First-principles data

[r2SCAN+rVV10] F-covered α-quartz SiO₂(0001) at 9.7 F nm⁻², etch step (*O)2SiF2 + CF3(g) → (*O)SiF2(CF3) + *O• (CF3• breaking the Si-O back bond, from the Si side), surface area of 1.44 nm² per cell: silicon-carbon distance in the transition-state geometry, for the bond that forms = 1.93 Å, interatomic Si-O distance in the activated complex (bond cleaved by the reaction) = 2.17 Å, lower bound on the magnitude of the transition-state imaginary frequency = 47 cm⁻¹